DFT results

| formula | system | functional | remark | energy relative to 0.75 perovskite CaTiO3 + 0.25 perovskite NdAlO3 [meV per formula unit] |
|---|---|---|---|---|
| perovskite (CaTiO3)_8 containing 2 Ca-site Nd and 2 Ti-site Al | one quasi-random cell, stress-free | LDA | not checked against measurements; the perovskite cell's tilts and polarity may come from its cation order | 44.5 |